[HSE06] theta-alumina, defect pair of a Mg dopant on an Al site and a F dopant on an O site, charge +1, spin 1/2, on the O site with 3 Al at a mean 1.83 Å and the Al site with 6 O at a mean 1.93 Å, about C1 symmetry, nucleus: O with 2 Al at 1.73 Å and 1 Mg at 1.93 Å, 2.82 Å from the atom with the most spin (remark: HSE06, which gave the structure, may spread the hole too far): principal component of A(¹⁷O) with the smallest absolute value = 0.60 MHz, ¹⁷O HFC principal value A_ii (second largest in magnitude) = 0.68 MHz, principal component of A(¹⁷O) with the largest absolute value = -15.0 MHz, core spin-polarisation contribution to A_iso(¹⁷O) = 4.08 MHz
[HSE06] monoclinic HfO2 (space group P21/c), Sc on Hf's site next to Si on Hf's site, charge -2, spin 1/2, about C1 symmetry, nucleus: O with 1 Si at 1.66 Å, 1 Hf at 2.07 Å and 1 Sc at 2.19 Å, 1.66 Å from the atom with the most spin: principal component of A(¹⁷O) with the smallest absolute value = -40.6 MHz, ¹⁷O HFC principal value A_ii (second largest in magnitude) = -41.5 MHz, principal component of A(¹⁷O) with the largest absolute value = -69.1 MHz, core spin-polarisation contribution to A_iso(¹⁷O) = 6.65 MHz
[HSE06] monoclinic zirconia, defect pair of a Ta dopant on a Zr site and a Cl dopant on an O site, charge -1, spin 1/2, on the O site with 3 Zr at a mean 2.09 Å, about C1 symmetry, nucleus: O with 2 Zr at 2.06 to 2.13 Å and 1 Ta at 2.09 Å, 2.09 Å from the atom with the most spin (remark: this charge is never the stable one): principal component of A(¹⁷O) with the smallest absolute value = -2.64 MHz, ¹⁷O HFC principal value A_ii (second largest in magnitude) = 4.51 MHz, principal component of A(¹⁷O) with the largest absolute value = 6.20 MHz, core spin-polarisation contribution to A_iso(¹⁷O) = -0.04 MHz